{"compound": "SnAuSb", "space_group": "F-43m", "method": "HSE06 hybrid DFT", "remark": "doubtful: it includes the strain energy of another functional's geometry", "total energy with respect to the P-43m structure [meV atom⁻¹]": -20.91}